crystal, symmetry, system, method, remark, result
Si-terminated Mo3Si(110) with one Si atom in the surface plane replaced by Ag, -, -, r²SCAN+rVV10 on rescaled rev-vdW-DF2 geometries, the same calculation in rev-vdW-DF2 missed its lab check on pure metals, E_f(Ag_Si) with respect to solid Ag and Si 2.01 eV; E_segr from a like site at 3.2 Å depth to this site (negative if exothermic) -0.73 eV
aqueous oxidation of the Ge-Ge bond of Ge(SiH3)2(OH)-GeH3 (a cluster model of SiGe) by peracetic acid, -, "3 further explicit waters, etchant at 1 mol/L, one-step oxidation", r²SCAN-D4/SMD//B3LYP-D4, "this method missed its lab check; the change with temperature is unreliable; B3LYP-D4 and ωB97M-V disagree, so the saddle may be misplaced; ωB97M-V's barriers for Ge and SiGe are far above those from measured etch rates", log10(k_Eyring/s⁻¹) per bond at 80 °C with 1 mol/L etchant 0.3
"HCl-covered AlN(10-10) (4.3 HCl/nm², initially bare)", -, "removal of one surface atom as AlCl3(g), 0.93 nm² cell", HSE06//r²SCAN+rVV10, not checked against measurements; an upper bound, "removal energy at the easiest site found, with any ligands taken from the surface 6.66 eV"
a-HfO2/a-InGa3Zn2O8 interface with a nearby oxygen vacancy, -, "1.4 Å into the amorphous InGa3Zn2O8 from interface 1, at a site bonded to 2 Ga + 1 Hf", HSE06, one site in one model; one charge is only metastable; the glass itself may hold the carrier; includes a wider rearrangement of the stack; not converged with the cell's size; a lower structure may be missing; this method missed its lab check; includes rebonding, ΔQ (+2/0) 31.1 amu^½ Å
gas-phase reaction NbHF4 → NbF3 + HF, -, -, PBE0-D3(BJ), -, "imaginary frequency of the transition state (absolute value) 473 cm⁻¹; breaking Nb-H bond length in the transition state 1.969 angstrom; breaking Nb-F bond length in the transition state 2.186 angstrom; d_TS(F-H), forming bond 1.061 angstrom"
MeOH adsorbed on bare GaN(10-10), -, "coverage 1.01 per nm², intact", r²SCAN+rVV10, "at best metastable, as a reacted form is lower in r2SCAN+rVV10", surface deformation energy 0.08 eV; E(adsorbate in adsorbed geometry) − E(relaxed free adsorbate) 0.04 eV; interaction energy between the distorted adsorbate and distorted surface -1.36 eV; nonlocal vdW term of the adsorption energy -0.20 eV; change in zero-point vibrational energy on adsorption 0.07 eV; highest normal-mode wavenumber of the adsorbate in the harmonic approximation 3649 cm⁻¹
am-In2O3, -, "O atom (bonded to 3 In at 2.03 to 2.22 Å), defect-free, quenched sample 1", LAK on r²SCAN geometries, such values missed their lab check; a learned potential made the glass, NQCC C_Q for ¹⁷O 2.13 MHz
Na_W in free-standing monolayer 2H-WSe2, -, -, HSE06, "such sites, shapes and spins missed their lab check", d_min(Na–Se) in charge state -1 2.70 angstrom; Bader net charge on sodium in charge state -1 0.81 e; d_min(Na–Se) in charge state -2 2.69 angstrom; Bader net charge on sodium in charge state -2 0.81 e
hexagonal TaSi2, "P6_222, no. 180", V_{Si}, PBEsol + transition-state theory with r²SCAN vibrations, the same calculation in r2SCAN missed its lab check on diffusion in compounds, "lg D of the migrating defect in the [001] direction (c axis), D in cm² s⁻¹, 300 °C -9.8"
elementary step MoO(OH)Br2* + * → MoO2Br2* + H* on Mo(321), -, -, harmonic transition-state theory on optB88-vdW//rev-vdW-DF2, the same calculation in rev-vdW-DF2 missed its lab check on barriers, "log10 k_f(200 °C) in s⁻¹ 7.8; log10 k_f(300 °C) in s⁻¹ 8.7; log10 k_f(400 °C) in s⁻¹ 9.3; log₁₀(k_−1/s⁻¹), reverse step, per site with θ = 1 for each reacting adsorbate, T = 300 °C -1.0"
antipolar orthorhombic (Pbca) HfO2 with Ge on 25% of the cation sites, -, "stress-free, one quasi-random Hf24Ge8O64 cell", r²SCAN+rVV10, -, "Q_Bader(Ge), mean 2.51 e; Q_Bader(Hf), mean 2.73 e; Q_Bader(O), mean -1.34 e"
180° wall between polar domains on the (11-20) plane of wurtzite InN, -, the armchair inversion boundary, r²SCAN+rVV10, this method missed its lab check; one structure has almost no gap, expansion normal to the domain wall 7 pm
two-atom system of uncharged Al and Kr in free space, -, "lowest electronic state found, relative to the separate atoms", scalar-relativistic MP2, not checked against measurements, pair potential V(r) at r = 2 Å 2.960 eV; pair potential V(r) at r = 2.2 Å 1.597 eV; pair potential V(r) at r = 2.4 Å 0.874 eV; pair potential V(r) at r = 2.6 Å 0.471 eV; pair potential V(r) at r = 2.8 Å 0.240 eV; pair potential V(r) at r = 3 Å 0.109 eV
W(110) (clean surface), -, "surface W atom (bonded to 10 W, and to Si of the adsorbate; level with the adsorbate-free surface's top heavy atom) beside reacted Si2Cl6 (split into ClSi (on W), Cl2Si (on W) and 3 × Cl (on W)), coverage 0.88 per nm²", r²SCAN on r²SCAN+rVV10 geometries, other products may be lower, "ground-state Bader charge of W 0.00 e; Bader charge on core-ionised W, counting the hole's positive charge -0.65 e"
ion-pair production in the gas phase (e + SnF3Br → SnF2Br⁺ + F⁻ + e), -, -, ωB97M-V//ωB97X-D3(BJ), not checked against measurements, thermodynamic threshold energy at 0 K 10.50 eV
hexagonal Ti, "P6_3/mmc, no. 194", "randomly located carbon interstitial defects (C_i), 12.0 per 100 lattice sites", PBEsol, -, typical nearest-neighbour C–C separation 3.27 angstrom; typical d_NN(C→Ti) 2.07 angstrom; typical nearest-neighbour Ti–Ti separation 2.84 angstrom
"slab model of the orthorhombic Pca21 ZrO2 (101) surface (free-standing, 8 cation layers)", -, "polar axis c, with 3 × (O replaced by NH) on each face per 37 Å² cell, faces named by its polarization as cut", LDA on r²SCAN+rVV10 geometries, "not checked against measurements; the film left that phase as it relaxed, and what it became depends on the search; sensitive to the arrangement of H", vacuum level of the positively polarized surface relative to the negatively polarized surface 0.00 eV
wurtzite ZnO, -, "Au_{Zn}, charge +2, spin 1/2, about Cs symmetry, nucleus: Au with 5 O at 2.01 to 2.31 Å, part of the defect, 2.31 Å from the atom with the most spin", r²SCAN on HSE06 geometries, "transition-metal guests' couplings missed their lab check; the orbital term is left out, and may be large", A_iso(¹⁹⁷Au) 12.6 MHz; b(¹⁹⁷Au) (A_∥ = A_iso + 2b) 8.27 MHz
gas-phase ion-pair formation e⁻ + GaMe2 → GaMe⁺ + CH3⁻ + e⁻, -, -, r²SCAN-D4//ωB97X-D3(BJ), not checked against measurements, thermodynamic threshold energy at 0 K 9.28 eV
β-Si3N4(0001) with 6.0 NH2 and 6.0 NH per nm², -, "reaction N-SiH2Cl* + NH3 → N-SiH2(NH2)* + HCl (co-reactant's ligand exchange; following N-H* + SiH2Cl2 → N-SiH2Cl* + HCl; the grafted Si is bonded to one NH of the surface), 1.50 nm² cell", transition-state theory on RPBE//r²SCAN+rVV10, r2SCAN+rVV10 missed its lab check on barriers; the products lie above the transition state, "decadic logarithm of the rate per available site in 1/s, from the gas phase over the barrier, at 1 Torr and 100 °C -6.8; decadic logarithm of the rate per available site in 1/s, from the gas phase over the barrier, at 1 Torr and 200 °C -4.9; decadic logarithm of the rate per available site in 1/s, from the gas phase over the barrier, at 1 Torr and 300 °C -3.7; decadic logarithm of the rate per available site in 1/s, from the gas phase over the barrier, at 1 Torr and 400 °C -2.8"
amorphous indium-zinc oxide (1:5 In:Zn), -, "O atom (bonded to 4 Zn at 1.94 to 2.01 Å), defect-free, quenched sample 1", r²SCAN with semicore states, such values missed their lab check; a learned potential made the glass, NQCC C_Q for ¹⁷O -1.74 MHz
"TiN(111) capped by 1 ML O in the next-layer N positions, with one in three O bearing H", -, "reaction O-[C5H13O2Si]* + HfCl4 → O-HfCl3* + [C5H13O2Si]Cl at a full inhibitor layer of trimethoxy(propyl)silane (bound by Si(nPr)(OMe)3 + H* → SiC5H13O2* + CH4O; 1.8 per nm²), 1.62 nm² cell", r²SCAN+rVV10, "not checked against measurements; from a constrained structure, not a true saddle", "transition-state level, with the zero of energy at the separated reactants 3.48 eV; energy barrier with respect to the adsorbed state 4.09 eV"
a-InGaZnO (In:Ga:Zn = 1:1:2), -, "O atom (bonded to 2 Ga and 1 Zn; 3.48 Å from the defect) at an O vacancy holding two H (charge 0; as two H on metals; the missing O was bonded to 3 In and 1 Zn; nearest metals In at 2.1 Å, Zn at 2.3 Å, In at 2.5 Å, In at 2.6 Å and Zn at 3.4 Å)", r2SCAN, such values missed their lab check; a learned potential made the glass; includes a lasting rearrangement of the glass, NQCC C_Q for ¹⁷O 5.26 MHz; EFG tensor asymmetry 0.57
bare Cu(111) slab, -, "reaction RuCp2 → C10H9Ru* + H* (by C-H scission; RuCp2 = bis(cyclopentadienyl)ruthenium) at a full inhibitor layer of aniline (bound by aniline → C6H6N* + ½ H2; 5.4 per nm²), less one molecule per cell,, 1.48 nm² cell, gas at 10 Pa", transition-state theory on optB88-vdW//r²SCAN+rVV10, not checked against measurements; a higher saddle may lie on the way; with estimated vibrations, "E_a(from adsorbed state, 250 °C) in the Arrhenius rate law 3.55 eV; log10(k/s⁻¹) from the adsorbed state at 250 °C -21.5; log10 of the backward rate constant (s⁻¹) at 250 °C 4.5; log10 of the reaction probability per impingement at T = 250 °C -31.7"